Calculated properties

[RPBE//r2SCAN+rVV10] (10-10) surface of LaCl3, reaction La* + Cl* + Hacnac(g) → La(acnac)* + HCl(g) (acnac = 4-iminopent-2-en-2-olate) at a top La atom (originally bonded to 8 Cl), simulation cell with a 1.96 nm² cross-section parallel to the surface (remark: not checked against measurements): reaction energy of the ligand's uptake = 0.67 eV
[rev-vdW-DF2] hydroxylated α-cristobalite SiO2(101) (single silanols, 4.9 OH/nm²), band of the bend of OH bonded to B (mixed with the B-O stretch of OH bonded to B; the 2nd highest in wavenumber of 3 such; one mode per cell) at the reacting site before the step B-O-H* + Hf(NMe2)4 → B-O-Hf(NMe2)3* + HNMe2 (earlier: BCl3 binds at O-H and loses Cl as HCl, then H2O replaces the grafted group's Cl with OH, releasing HCl (twice)), cell covering 1.6 square nanometres (remark: not checked against measurements): IR intensity per cell from the dynamic dipole normal to the surface = 13 km/mol
[DFT (r2SCAN)] N_O near the SiO2/Al0.25Ga0.75N heterointerface on the polar faces, 2.1 Å deep in amorphous SiO2, from the N-face Al0.25Ga0.75N(000-1) interface (no. 2), at a site with bonds to 1 Ga and 1 Si (remark: one site in one model; the same calculation in HSE06 missed its lab check): Hubbard U of the defect level, U_eff, with q = +1 as the middle charge state = 0.58 eV, Hubbard U of the defect level, U_eff, with q = 0 as the middle charge state = 0.89 eV
[harmonic transition-state theory on r2SCAN+rVV10//rev-vdW-DF2] HI* → H* + I* on RhAl(110) (Al/Rh-terminated) with 4.9 I/nm² preadsorbed, 1.01 nm² of surface per periodic cell (remark: the same calculation in rev-vdW-DF2 missed its lab check on clean surfaces' barriers; an adsorbed state may be short-lived; a lower path, on which other bonds change too, may exist): log₁₀ of the forward rate constant kf (s⁻¹) at 200 °C = 8.7, log₁₀ of the forward rate constant kf (s⁻¹) at 300 °C = 9.3, log₁₀ of the forward rate constant kf (s⁻¹) at 400 °C = 9.8
[binary-encounter-Bethe (BEB) theory on G0W0 levels//ωB97X-D3(BJ)] gaseous InMe2(NHMe), name: dimethyl(methylamido)indium (remark: not checked against measurements): electron kinetic energy at the ionisation cross-section peak (E_peak) = 73 eV
[PBEsol ΔSCF on HSE06 geometries] ZrO2 on SiO2/Si(001), O atom (bonded to 2 Si at 1.60 to 1.68 Å with an angle of 146°; 2.5 Å from the defect's centre; at the Si/SiO2 interface at the channel's upper face) at interstitial H (charge +1; 0.9 Å into the Si from the Si/SiO2 interface at the channel's upper face) in a stack (remark: atoms' shifts narrowly missed their lab check; one small model of the interface; a final state kept from drawing electrons into an empty level): shift in the oxygen 1s binding energy from its average in the interior of the amorphous SiO2 on the channel's upper face in the structure without the defect = -0.14 eV, initial-state term of the O 1s binding-energy shift relative to the average line in the amorphous SiO2 on the channel's top face without the defect = 0.86 eV, final-state contribution to the O 1s core-level shift, referenced to the mean line in the defect-free amorphous SiO2 on the channel's upper face = -1.00 eV
[DFT-PBEsol] aluminum arsenide [No. 216], under uniaxial tension along [210], all other stress components relaxed: true axial stress σt under 23.1% tensile strain = 13.3 GPa, true axial stress σt under 23.8% tensile strain = 13.1 GPa
[DFT (r2SCAN)] wurtzite-type AlN with magnesium substituted on 16.7% and silicon on 16.7% of the cation sites, ε = 0% (biaxial), (0001) film, Al32Mg8Si8N48 SQS supercell, collective wurtzite-to-wurtzite inversion via the layered-hexagonal geometry (remark: not checked against measurements): ferroelectric switching barrier = 438.6 meV per formula unit, ΔE(reversed − initial), same dopant site occupancy = 1.1 meV per formula unit, switched charge density along c divided by two (Ps) = 134.2 μC/cm²
[hybrid DFT (HSE06)] anatase titanium dioxide [No. 141], fluorine–nitrogen complex (F_O–N_O), charge +1, spin 1/2, about Cs symmetry, nucleus: Ti with 4 O at 1.81 to 1.98 Å, 1 N at 2.05 Å and 1 F at 2.12 Å, 2.05 Å from the atom with the most spin (remark: this charge is never the stable one): spin-up minus spin-down p occupation in the atom's PAW sphere = -0.001 electrons, atomic d spin population ρd (PAW sphere) = 0.002 electrons
[r2SCAN+rVV10] β-Si3N4(10-10) with 4.5 NH2 and 4.5 NH per nm², after replacing 4.5 NH2 per nm² by F, 1.32 nm² cell: vacuum potential energy step change from the unmodified surface, relative to the deep-slab potential = 1.79 eV
[PBEsol on r2SCAN geometries] ScAl [No. 221], vacancy-assisted magnesium migration, substitutional on the Al site, paired with V_Al (remark: the same calculation in r2SCAN missed its lab check; the whole cell distorts, so it may depend on the cell's size; an upper bound): Q at fixed vacancy concentration = 2.73 eV
[RPBE on rescaled PBEsol geometries] rhodium [No. 225], ruthenium as a solute on the (111) face, unreconstructed stepped (332) surface, 12.3 Å wide terraces, close-packed B steps with triangular microfacets, one first-layer Rh at the step bottom replaced by Ru every 8.0 Å along the step (remark: relaxed with another moment than this method's): Ru magnetic moment = 0.0 μ_B
[a mean-field microkinetic model on optB88-vdW//rev-vdW-DF2 (worse than guessing on published processes)] thermal ALD of Cu on Cu(111) from Cu(P(CH3)3)(acac), then Al(CH3)3, doses: 10 Pa for 2 s then 100 Pa for 10 s, with 5 s purges, acac: acetylacetonate (remark: this model missed its lab check; the model has no sink for the precursor's carbon, so any that stays limits growth; self-limited growth, with solid C favoured; growth that counts as self-limited may still rise with the dose): net growth per cycle (GPC) of Cu at 200 °C = 0.50 atoms/nm²
[LDA on r2SCAN+rVV10 geometries] a shorted capacitor of polar (Pca21) Hf0.5Zr0.5O2 (001) between Ru(0001) electrodes, 8 cation planes thick, ordered alloy, hcp Ru strained to fit the film, abrupt single-domain model, polarization counted from cubic fluorite, polarized from bottom to top, with one O vacancy in the outermost layer at the top interface, one per 79 Å², neutral cell (remark: not checked against measurements; the electrode is strained by up to 5.9%): VFE (uncorrected, relative to O2 at 0 K) = 4.20 eV
[r2SCAN+rVV10] AlN(0001), with three F for every four top Al atoms, surface Al atom (bonded to F and 3 N; 1.7 Å below the adsorbate-free surface's top heavy atom; one of 2 alike) beside reacted GaMe3 (split into C2H6Ga (on Al and F) and CH3 (on Al)), coverage 1.00 per nm² (remark: the slab has an unscreened polarization field; other products may be lower): Al–F bond length = 1.65 Å, d_min(Al–N) = 1.90 Å, longest Al–N bond length = 1.92 Å
[binary-encounter-Bethe (BEB) theory on G0W0 levels//ωB97X-D3(BJ)] gaseous Zr(NEt2)2, name: bis(diethylamido)zirconium (remark: not checked against measurements; a ground state's spin is unsure; spin-contaminated): maximum total ionisation cross section by electron impact = 36.3 Å², electron kinetic energy at the ionisation cross-section peak (E_peak) = 68 eV
[PBEsol on HSE06 geometries] 3C-silicon carbide, silicon-site copper (Cu_Si), 3C polytype, charge -2, spin 1/2, about C1 symmetry, nucleus: Cu with 4 C at 2.01 to 2.04 Å, part of the defect and with the most spin (remark: not checked against measurements): CQ(⁶³Cu) = 10.7 MHz
[DFT (r2SCAN)] titanium disilicide [No. 63], vacancy-assisted indium migration, replacing silicon, paired with a silicon vacancy, axes a < c < b, rich limits from the pure elements or spontaneous vacancy formation, competing compounds not considered (remark: this method missed its lab check; diffusion in real samples may be far faster): Ti-rich activation energy for diffusion via equilibrium vacancies = 0.72 eV, Si-rich activation energy for diffusion via equilibrium vacancies = 1.43 eV
[r2SCAN with HSE06 band edges] ordered Ga0.25Al0.75P [No. 215], iron in an interstitial position (Fe_i), ordered alloy (remark: a lower state may be missing; such peaks were too low in GaN): PL peak position for radiative hole capture by the 0 charge state = 1.22 eV
[LAK on r2SCAN geometries] Zn-site-doped ZnSe (F-43m) with 3.4×10²⁰ Na atoms per cm³ (1.56% of that sublattice), neutral dopants in a periodic supercell, undoped r2SCAN lattice parameters, without SOC (remark: not checked against measurements): penetration of the Fermi level into the valence band = 0.079 eV, energy difference between the conduction band edge and the Fermi level (Ec − EF) = 2.395 eV
[HSE06 (relaxed in HSE06)] F_i defect in amorphous Ga-Zn oxide, cation ratio Ga:Zn = 1:2, site where it relaxes to a fluoride ion in the -1 charge state, d(F–Zn) = 2.00, 2.15, 2.24 Å, EF = EC, μ_F = ½E(F2) (remark: a learned potential made the glass; not checked against measurements; one site in one model): defect formation energy E^f[X^q] for q = -1 = -4.03 eV
[r2SCAN with HSE06 band edges] tetragonal perovskite barium titanate, titanium-site palladium (Pd_Ti) (remark: the perfect host is probably unstable at 0 K; less sure for a partly filled d or f shell; a charge may not be stable; a lower state may be missing; the host's gap is unsure): (2-/3-) level relative to the valence band maximum = 3.10 eV, (2-/3-) level's depth below the conduction band minimum = 0.21 eV
[PBEsol on HSE06 geometries] zinc oxide, silver–vacancy complex (Ag_Zn–V_O), charge 0, spin 1/2, about Cs symmetry, nucleus: O with 4 Zn at 1.94 to 2.01 Å, 4.06 Å from the atom with the most spin, mean of 2 alike (remark: this charge is never the stable one): isotropic ¹⁷O hyperfine constant A_iso = -9.64 MHz, uniaxial hyperfine constant b of the oxygen-17 nucleus (A∥ = a + 2b) = -3.93 MHz, quadrupolar coupling constant χ of oxygen-17 = -0.74 MHz, ∫(ρ↑ − ρ↓) dV over the atom's Voronoi cell = 0.026 electrons
[PBEsol on HSE06 geometries] ordered Hf0.5Zr0.5O2 [No. 7], gallium–tantalum complex (Ga_Hf–Ta_Hf), polar orthorhombic phase, Hf and Zr in alternate (001) planes, charge +1, spin 1/2, about C1 symmetry, nucleus: Ta with 7 O at 1.92 to 2.27 Å, part of the defect, 4.22 Å from the atom with the most spin (remark: a lower, rearranged state exists): ∫(ρ↑ − ρ↓) dV over the atom's Voronoi cell = 0.000 electrons